According to DFT (r2SCAN), P_N at the (10-10) IDB* inversion domain boundary in GaN [P6_3mc, No. 186] (defect charge of 0) has a Bader charge of P at the site nearest the fault plane of -1.16 e, a d_min(P–X) at the site nearest the fault plane, X = any neighboring atom of 2.181 Å, a phosphorus Bader net charge away from the fault (bulk-like site) of -1.11 e, a shortest interatomic distance to P at a site far from the fault of 2.196 Å and a defect relaxation volume away from the fault, in the bulk-like region of 14.5 Å³. At the DFT (r2SCAN) level, phosphorus trapped by the aluminum vacancy in TiAl [P4/mmm, No. 123] (P coordinated by 8 Ti and 4 Al) (remark: run without spin, though r2SCAN would give the crystal moments) shows a q_Bader(P) of -1.84 e and a phosphorus atomic volume V from Bader partitioning of 22.9 Å³. According to DFT (r2SCAN), O on P's site next to interstitial H in zinc-blende InP [F-43m] (charge +2, atom: P with 4 In at 2.51 to 2.61 Å, 2.9 Å from the defect) has a ground-state Bader charge of P of -0.83 e and a P Bader charge variation ΔQ with respect to the perfect lattice of -0.01 e. According to r2SCAN on r2SCAN+rVV10 geometries, a P atom (bonded to 3 O and C) of gaseous butylphosphonic acid (BuPO3H2) (one molecule in free space) has a ground-state Bader charge of P of 3.45 e and a final-state partial charge on P from Bader analysis, including the charge of the core hole of 2.74 e. At the DFT (r2SCAN) level, the P_{Si}–Mg_{Si} pair in quartz (SiO2) [P3_221, No. 154] (charge -1, atom: P with 4 O at 1.47 to 1.56 Å, part of the defect) shows a ground-state Bader charge of P of 3.79 e. At the r2SCAN on r2SCAN+rVV10 geometries level, a P atom (in Cl2P; bonded to 2 Cl, and to Si of the surface) of reacted PCl3 (split into Cl2P (on Si) and Cl (on Si)) on H-terminated Si(100)-(2×1) (one H per dimer atom) (adsorbate coverage of 0.85 per nm²) (remark: other products may be lower; less sure, as electrons probably drifted into a level that the hole pulls down) shows a final-state partial charge on P from Bader analysis, including the charge of the core hole of 0.25 e and an extra electrons in the adsorbate's Bader volumes with the core hole relative to the ground state (overestimate of charge transfer) of 0.44.